Computed values

compound, space group, functional, ΔEf [eV atom⁻¹]
B2CS, I-42d, r²SCAN, -0.23
tetragonal LLF, "I4₁/a, tetragonal", PBE0, -3.89
LiTiSe2, P-3m1, DFT-LDA, -1.30
monoclinic Na₂Ni₃O₅, "C2/m, monoclinic", r2SCAN+U, -1.29